Al₃P₂As in Pmm2, no. 25, +2.4% shear strain between [001] and [100] | DFT (PBE) | hole eff. mass (directional harmonic avg.) 0.322 m_e | E_strained − E_unstrained 2.239 meV/atom | τ 1.377 GPa
MgCdHgSe₃ in P3m1, no. 156 | PBEsol+D3(BJ) (remark: doubtful: the gap is so narrow that the bands may be inverted) | hole eff. mass (directional harmonic avg.) 0.094 m_e
defect chalcopyrite CdGa2Se4 in I-4, -2% biaxial strain in the (001) plane | r2SCAN meta-GGA | hole eff. mass (directional harmonic avg.) 0.340 m_e | E_strained − E_unstrained 3.254 meV/atom | mean biaxial stress (tension positive) -0.929 GPa
ordered In₀.₇₅Ga₀.₂₅N in C2/m, no. 12 | DFT-LDA (remark: doubtful) | hole eff. mass (directional harmonic avg.) 0.563 m_e
GeSiO4 in I-4m2 | DFT (PBE) (remark: doubtful) | hole eff. mass (directional harmonic avg.) 2.574 m_e
Sn2SSe3, sheet | DFT (PBE) | hole eff. mass (directional harmonic avg.) 0.418 m_e
BaHfS₃ in Pm3̄m, no. 221 | r2SCAN meta-GGA | hole eff. mass (directional harmonic avg.) 0.589 m_e
HfZr3O8 in Pmm2 | DFT (PBE) (remark: doubtful) | hole eff. mass (directional harmonic avg.) 1.596 m_e
vacancy-ordered double perovskite Cs₂TeCl₆, -1.5% uniaxial strain along [110], other dimensions held | GLLB-SC (remark: doubtful) | hole eff. mass (directional harmonic avg.) 2.237 m_e
La₄CuAlO₈ in C2/m, no. 12, -1.2% biaxial strain in the (010) plane | PBE+U (remark: doubtful) | hole eff. mass (directional harmonic avg.) 1.998 m_e
Ga₆AlP₂As₅ in R3m, no. 160, +2% uniaxial strain along [0001] | SCAN | hole eff. mass (directional harmonic avg.) 0.153 m_e | E_strained − E_unstrained 4.386 meV/atom | applied uniaxial stress (σ > 0 for tension) 2.959 GPa
α-Zn₃P₂, +0.8% uniaxial strain along [100] | DFT (PBE) (remark: doubtful: the gap is so narrow that the bands may be inverted) | hole eff. mass (directional harmonic avg.) 0.194 m_e
ScLiH2F2 in R3m | PBE+D3(BJ) | hole eff. mass (directional harmonic avg.) 1.895 m_e
Y6TaNbO14 in C2/m, +0.75% biaxial strain in the (010) plane | r2SCAN meta-GGA | hole eff. mass (directional harmonic avg.) 1.750 m_e
Pb₂HfGeN₄ in Cm, no. 8, +3% uniaxial strain along [100], other dimensions held | DFT (PBE) | hole eff. mass (directional harmonic avg.) 0.928 m_e | E_strained − E_unstrained 6.825 meV/atom | applied uniaxial stress (σ > 0 for tension) 4.380 GPa
ZnSiN₂ in P3m1, no. 156 | DFT-LDA | hole eff. mass (directional harmonic avg.) 0.678 m_e
WTeMoO₉ in P3m1, no. 156 | DFT (PBEsol) (remark: doubtful) | hole eff. mass (directional harmonic avg.) 1.504 m_e
ordered BaZr₀.₅Ti₀.₅O₃ in Fm3̄m, no. 225, +1.5% biaxial strain in the (001) plane | WC | hole eff. mass (directional harmonic avg.) 1.175 m_e | E_strained − E_unstrained 6.472 meV/atom | mean biaxial stress (tension positive) 4.922 GPa
ordered Ga₀.₅Al₁.₅O₃ in Cm, no. 8, +1.5% biaxial strain in the (001) plane, other dimensions held | DFT (PBEsol) (remark: doubtful) | hole eff. mass (directional harmonic avg.) 4.180 m_e
BaPbZr₂O₆ in Pmm2, no. 25 | DFT (PBEsol) (remark: doubtful) | hole eff. mass (directional harmonic avg.) 1.682 m_e
Ge5SiN8 in F-43m, +1.5% uniaxial strain along [001], other dimensions held | DFT (PBE) (remark: doubtful) | hole eff. mass (directional harmonic avg.) 0.702 m_e
SiO₂ in Pccn, no. 56, +2% biaxial strain in the (100) plane | optB88-vdW (remark: doubtful) | hole eff. mass (directional harmonic avg.) 2.362 m_e
monoclinic NiP₂ in C2/c, no. 15, +1.6% biaxial strain in the (100) plane | DFT (PBEsol) (remark: doubtful: the gap is so narrow that the bands may be inverted) | hole eff. mass (directional harmonic avg.) 0.187 m_e
ceria (CeO₂), +2% biaxial strain in the (111) plane, other dimensions held | DFT (PBEsol) (remark: doubtful) | hole eff. mass (directional harmonic avg.) 1.420 m_e
NaBaZrBiO₆ in F4̄3m, no. 216 | DFT (PBEsol) (remark: doubtful) | hole eff. mass (directional harmonic avg.) 1.440 m_e
matlockite (PbFCl), at 1 GPa | r2SCAN meta-GGA (remark: doubtful) | hole eff. mass (directional harmonic avg.) 0.968 m_e
ZrSiC₂ in P6₃mc, no. 186, +2.4% biaxial strain in the (0001) plane | TPSS | hole eff. mass (directional harmonic avg.) 0.942 m_e
Li4ScNbN4 in P2/m, -3% uniaxial strain along [100] | DFT (PBEsol) | hole eff. mass (directional harmonic avg.) 0.463 m_e | E_strained − E_unstrained 5.527 meV/atom | applied uniaxial stress (σ > 0 for tension) -6.212 GPa
24R-SiC in R3m, no. 160, +2% biaxial strain in the (0001) plane | GFN1-xTB (tight binding) | hole eff. mass (directional harmonic avg.) 0.758 m_e | E_strained − E_unstrained 13.35 meV/atom | mean biaxial stress (tension positive) 9.178 GPa; vs measured: unstrained SiC (α, P63mc): hole mass 1 m_e (weighted average)
rhombohedral KNbO₃ | DFT (PBE) (remark: doubtful) | hole eff. mass (directional harmonic avg.) 1.691 m_e
cubic BaTiO₃, +2% uniaxial strain along [111] | DFT (PBE) (remark: doubtful) | hole eff. mass (directional harmonic avg.) 1.164 m_e
NbMo₂ReS₈, atomically thin sheet, +3% biaxial strain in its plane | DFT (PBE) | hole eff. mass (directional harmonic avg.) 3.490 m_e | E_strained − E_unstrained 25.44 meV/atom | mean normal membrane stress (tension positive) 4.317 N/m